rev-vdW-DF2 run on formation of 2 OH* from H2O* and O* on the Mo(110) facet finished: O-H separation at the saddle point for the dissociating bond = 1.19 angstrom, transition-state H–O distance for the bond being formed = 1.23 angstrom, ν‡ (magnitude of the imaginary frequency, fixed slab) = 926 cm⁻¹, q_Bader(ads) at the TS = -1.17 e, ZPE correction to Ea,fwd = -0.09 eV